Simulation summary

Compound  System  Theory  Remark  Result
O_i in a-In-Ga-Zn-O (In:Ga:Zn = 4:1:1)  at a site where it rests at charge 0 as a peroxide ion, with O bonded to Ga at 2.00 Å, In at 2.26 Å, Zn at 2.30 Å, and O bonded to Zn at 1.99 Å, Ga at 2.03 Å, In at 2.28 Å, Fermi level at the conduction band minimum, against ½O2  DFT-r2SCAN  a learned potential made the glass; not checked against measurements, and a related check on crystals missed; a single hole may be bound too weakly; one site in one model; includes a lasting rearrangement of the glass  E_f (q = -1) -0.07 eV
CH2CCHC adsorbed on Al/Cu-terminated θ-CuAl2(101)  -  optB88-vdW//rev-vdW-DF2  the same calculation in rev-vdW-DF2 missed its lab check  energy of formation from CH4(g) and H2(g) 5.44 eV
interstitial H near the interface of SiO2 on the polar faces of Al0.25Ga0.75N  3.6 Å into the amorphous SiO2 from interface 1, the metal face, (0001), of Al0.25Ga0.75N against SiO2, bonded to 1 O at charge +1, bonded to 1 Si at charge -1, Fermi level at the VBM of Al0.25Ga0.75N, against H2 molecules  DFT-HSE06  one site in one model; its depth differs with its charge; not checked against measurements  E_f (q = +1) -2.28 eV
a Si vacancy near the interface of Si4O5N2 on Si(001)  3.4 Å into the Si from interface 1, at a site bonded to 4 Si, Fermi level at the VBM of Si, against Si  HISS  one site in one model; the defect moves or rebonds away from this site; not checked against measurements  E_f (q = -3) 8.97 eV